Computed values

| Compound | Symmetry | Case | Theory | Remark | Result |
|---|---|---|---|---|---|
| rhombohedral-stacked MoS2 bilayer in the AbA BcB configuration | - | biaxially strained by +2%, stacking written from the bottom layer up, anion sites capitalized | rev-vdW-DF2 with spin-orbit coupling | not checked against measurements | zone-center VBM energy with the top-side vacuum level set to zero -5.615 eV; VBM weight on layer 1 from the bottom 46 %; VBM weight on layer 2 from the bottom 54 %; CBM at K vs. vacuum (top surface) -4.798 eV; share of the CBM partial charge density in layer 1 from the bottom 100 %; share of the CBM partial charge density in layer 2 from the bottom 0.00 % |
| CBrI2⁻ formation by electron attachment to gas-phase CHBrI2 with loss of a neutral hydrogen atom | - | - | r2SCAN-D4//ωB97X-D3(BJ) | not checked against measurements | thermochemical threshold at 0 K 1.29 eV |
| the aqueous cleavage of the Si-N bond of Si(NH2)2F-NHSiH3 (a cluster model of silicon nitride) by HF2⁻ | - | 3 further explicit waters, etchant at 1 mol/L, associative path | LC-ωPBE-D3(BJ)/SMD//B3LYP-D4 | this method missed its lab check; the change with temperature is unreliable; probably overstates the barrier, as another protonated group would leave first; another path, with a much lower barrier, may be taken instead; ωB97M-V's Si-N barriers are far below those from measured etch rates | common logarithm of the transition-state theory (TST) rate per bond per second in 1 molar etchant at 80 °C 3.4 |
| a-Ga-Zn-O (Ga:Zn = 1:5) containing an F_i defect | - | site-averaged, EF at the CBM, relative to ½F2 | DD-PBE0 | a learned potential made the glass; not checked against measurements | formation energy at charge -1 -3.98 eV |
| monoclinic hafnium(IV) oxide | - | argon interstitial defect, in the lowest-lying minimum on its diffusion path | PBEsol | not checked against measurements | V_rel (q = 0) 13.5 Å³ |
| perovskite-type SrSnO3 | - | single-domain (001) film, 0% biaxial epitaxial strain, Pnma, apc ≤ bpc, at 0 K and constant strain | PBEsol | not checked against measurements | smallest principal value of the zero-frequency dielectric tensor 15.8; median eigenvalue of the static permittivity tensor εs 17.5; largest principal static dielectric constant 18.2 |
| hydroxylated monoclinic ZrO2(-111) facet bearing 4.5 bridging OH groups per square nanometer | - | bis(ethylcyclopentadienyl)ruthenium adsorbed on a full inhibitor layer of trimethoxy(propyl)silane (bound by Si(nPr)(OMe)3 + H* → SiC5H13O2* + CH4O; 2.3 per nm²), surface cell area 1.33 nm², p = 10 Pa | transition-state theory on ωB97M-V//r2SCAN+rVV10 | not checked against measurements; with estimated vibrations | log10(θ) at adsorption-desorption equilibrium for the intact molecule, 250 °C, reactions ignored -7.7 |
| amorphous Si3N4 with 4.3 NH2 and 4.3 NH per nm² | - | reaction [C4H10O3Si]H* + HfCp(NMe2)3 → [C4H10O3Si]Hf(C5H5)(NMe2)2* + HNMe2 (HfCp(NMe2)3 = (cyclopentadienyl)tris(dimethylamido)hafnium) at a full inhibitor layer of butyltrihydroxysilane (bound by Si(nBu)(OH)3 + NH2* → SiC4H11O3* + NH3; 3.4 per nm²), 1.16 nm² cell, gas at 10 Pa | transition-state theory on rev-vdW-DF2//r2SCAN+rVV10 | not checked against measurements; an unconfirmed saddle; its edge-sharing tetrahedra may be unusually reactive; one patch of a glass that a learned potential made; the slab has a lower form; with estimated vibrations | Arrhenius activation energy of the surface reaction starting from the adsorbed state at 250 °C 0.88 eV; log10(k/s⁻¹) from the adsorbed state at 250 °C 0.5; log10(k_−1/s⁻¹) for the reverse step at 250 °C 10.5; lg of the reactive collision probability at the surface at 250 °C -13.7 |
| detachment of CH3C(CH)C(CH2)CH3 from the Ru adatom of Ru(CH3C(CH)C(CH2)CH3)* on Ru(10-15), with CH3C(CH)C(CH2)CH3 remaining on the surface | - | - | harmonic transition-state theory on RPBE//rev-vdW-DF2 | no saddle was found on the path | log10(kf/s⁻¹) at 200 °C 6.4; log10(kf/s⁻¹) at 300 °C 7.7; log10(kf/s⁻¹) at 400 °C 8.7; log10 of the backward rate constant in site⁻¹ s⁻¹ at 300 °C and unit coverages 10.0 |
| 2H-MoS2 (P63/mmc) with Br on 6.25% of the S sites (2.3×10²¹ cm⁻³) | - | bulk layered crystal, periodic array of neutral dopants, at the undoped r2SCAN+rVV10 lattice, no spin-orbit coupling | LAK on r2SCAN+rVV10 geometries | not checked against measurements; its carriers are neither clearly free nor bound | energy of the conduction valley at K relative to the band edge (undoped host) 0.039 eV |
| amorphous SiO2 with an OH coverage of 4.1 nm⁻² | - | etch step (*O)2Si(OH)2 + HF(g) → (*O)SiF(OH)2 + *OH (HF breaking the Si-O back bond, with a neighbouring group of the surface as the proton's relay), Si site with initial Si–O bond lengths of 1.60, 1.63, 1.64 and 1.64 Å, cell area 1.45 nm² | rev-vdW-DF2//r2SCAN+rVV10 | not checked against measurements; one patch of a glass that a learned potential made; one site of one small amorphous model; the surface is metastable, as it has a lower form | energy of adsorption before the reaction step (negative if bound) -0.58 eV; E(product) − E(separated reactants) -0.50 eV; energy of reaction at the most stable site found, referenced to the separated reactants -0.81 eV |
| amorphous In-Ga-Zn oxide (In:Ga:Zn = 3:2:1) | - | O atom (bonded to 1 In and 2 Ga; 3.78 Å from the defect) at interstitial H (charge +1; as a hydroxyl; nearest metals In at 2.6 Å, Ga at 2.6 Å, In at 2.8 Å, In at 3.1 Å and In at 3.1 Å) | LAK on r2SCAN geometries | such values missed their lab check; a learned potential made the glass; includes a lasting rearrangement of the glass; the sign means little, as η is near 1 | ¹⁷O quadrupolar coupling constant C_Q -4.30 MHz |
| the second intermediate in the aqueous cleavage of the Si-C bond of Si(OH)3-CH2SiH3 (a cluster model of SiC or SiCO) by acid hydrolysis with H3O⁺ | - | 2 further explicit waters, etchant at 1 mol/L, dissociative path; at this point: with the bond broken and nothing in its place | B3LYP-D4/C-PCM | - | d(Si–C) for the bond to the leaving group 3.732 Å |
| bixbyite diindium trioxide | No. 206 | scandium replacing indium, charge +1, spin 1/2, on the In site with 6 O at a mean 2.19 Å, about C1 symmetry, nucleus: O with 4 In at 2.12 to 2.30 Å, 2.74 Å from the atom with the most spin | PBEsol on HSE06 geometries | - | ¹⁷O Fermi contact term -5.20 MHz; oxygen-17 anisotropic hyperfine constant b, defined by A∥ = a + 2b -19.2 MHz; ¹⁷O quadrupolar coupling constant CQ -1.24 MHz; atomic spin population (Voronoi partitioning) 0.121 electrons |
| Fd-3m Si_(1−x)Ga_x with x = 1.56% (7.7×10²⁰ substitutional Ga atoms per cm³) | - | neutral dopants arranged periodically, fixed undoped r2SCAN cell, without spin-orbit interaction | r2SCAN | the same calculation in HSE06 missed its lab check | theoretical energy gap change of the dopant-free host with an equal number of holes in a homogeneous neutralizing background 0.016 eV; optical effective mass for the same hole doping modelled by a uniform neutralising background instead of dopants 0.366 m_0; bare plasma energy of the undoped host with the same number of holes in jellium 1.71 eV |
| [SnF(OH)3]²⁻ anion in water | - | disphenoidal geometry, multiplicity 1 | B3LYP-D4/C-PCM with no outer waters | - | internuclear distance between the most positively charged H and the O bonded to it 0.971 Å; zero-point energy (ZPE) 96.6 kJ/mol; tin coordination number (CN) 4 |
| amorphous InGaZnO4 of low density (5.53 g/cm³) | - | H atom (neighbours Zn at 1.79 Å (which has 4 O), In at 2.43 Å (5 O); nearest O at 2.14 and 2.25 Å) with the most spin in its sphere at interstitial H (charge 0; as H on metal; nearest metals Zn at 1.8 Å, In at 2.4 Å, Zn at 2.5 Å, In at 2.9 Å and Ga at 3.2 Å) | r2SCAN | a learned potential made the glass; this form is never the stable one in HSE06 | integrated s spin density within the atom's PAW sphere 0.261 electrons |
| amorphous indium-zinc oxide (1:3 In:Zn) | - | O atom (bonded to 1 In and 3 Zn; 3.16 Å from the defect) at an O vacancy (charge 0; the missing O was bonded to 1 In and 3 Zn; nearest metals Zn at 1.4 Å, Zn at 1.8 Å, In at 2.0 Å, Zn at 2.5 Å and Zn at 3.1 Å) | r2SCAN | not checked against measurements; a learned potential made the glass; the structure isn't a minimum in HSE06; with the core hole its sign may differ | initial-state O 1s binding energy relative to the average for oxygen in the defect-free film 0.35 eV; initial-state O 1s core-level shift (CLS) from the same atom's binding energy in the pristine structure 0.21 eV |
| amorphous oxide with a metal composition of In:Ga:Zn = 5:1:3 | - | Zn atom (bonded to 4 O; to 5 O without the defect; 2.73 Å from the defect) at interstitial H (charge -1; as H on metal; nearest metals In at 1.8 Å, In at 2.3 Å, In at 2.4 Å, Zn at 2.7 Å and In at 3.4 Å) | LAK on r2SCAN geometries | such values missed their lab check; a learned potential made the glass; usually not the lowest form at this charge; includes a lasting rearrangement of the glass | ⁶⁷Zn quadrupolar coupling constant C_Q 27.9 MHz |
| gas-phase dissociation TeMe(NHMe) → TeMe + NHMe | - | - | CCSD(T)//ωB97X-D3(BJ) | not checked against measurements | BDE at 0 K 1.97 eV |
| a bilayer of WSSe (S-W-Se from the bottom) on MoSSe (Se-Mo-S from the bottom) in AbA BaB stacking | - | sites lettered from the bottom, anions in capitals, strained to a common lattice | HSE06 on r2SCAN+rVV10 geometries | not checked against measurements | zone-center VBM energy with the top-side vacuum level set to zero -5.043 eV; VBM weight on layer 1 from the bottom 42 %; VBM weight on layer 2 from the bottom 58 %; CBM at K vs. vacuum (top surface) -3.643 eV; share of the CBM partial charge density in layer 1 from the bottom 100 %; share of the CBM partial charge density in layer 2 from the bottom 0.00 % |
| reaction Ti(cyclo[CCHCHCHCH])* → Ti* + cyclo[CCHCHCHCH]* on Si-terminated TiSi(210) (axes b < c < a) | - | - | rev-vdW-DF2 | this method missed its lab check | ETS − EIS, with the adsorbed reactant as initial state 1.66 eV |
| Ta(CH3)3(NH2)Cl2 adsorbed on N-terminated ε-TaN(10-11) | - | - | optB88-vdW//rev-vdW-DF2 | the same calculation in rev-vdW-DF2 missed its lab check; a bond is so stretched that an adsorbate may be little more than its pieces; a pose with a barely broken bond is lower; some starts fell apart, so it may be short-lived | formation energy with Ta(s), CH4(g), HCl(g), NH3(g) and H2(g) as reference species -2.58 eV |
| organosilicate glass (SiCOH) with CH2 as a quarter of its bridges (modelled as Si32C16O48H32) | - | reaction Si-O + NH3 → Si-NH2 + H-O of one molecule with one Si-O bond, at one 1.62 Å bond picked as typical, with the attacked Si bonded to 4 O, and the leaving O to 2 Si at an angle of 144° to the bond | r2SCAN+rVV10 | barely checked against measurements; the glass is a bond-switching model; probably about 0.2 eV too low, to judge by coupled cluster on molecules | reaction barrier measured from the free molecule and the empty glass 1.91 eV; Ea (from the molecule's lowest state next to the bond) 2.06 eV |